Simulation summary

beta-SrBr2 (space group Fm-3m), element: Br, temperature: 600, vacancies: 2 / PET-MAD, by classical dynamics / log10 of Br's tracer diffusion coefficient (or its upper limit) at 600 K with 2% of its sites empty, in dynamics under a universal potential: -6.51 cm²/s / log10 of Br's ionic conductivity (or its upper limit) at 600 K with 2% of its sites empty, in dynamics under a universal potential: -1.58 S/cm